C2 Nb1 Zr1 (#123) (on the lattice of TiNbC2) was studied in DFT-LDA, where its near-Fermi-level density of states (DOS, window half-width ≈ 0.2 eV) equals 0.280 states/eV per atom and its mean magnitude of the group velocity on the Fermi surface equals 7.175 10⁵ m/s. Within r2SCAN-L, cubic Laves phase TiCr2 (at 4 GPa) is found to have a near-Fermi-level density of states (DOS, window half-width ≈ 0.2 eV) of 0.541 states/eV per atom.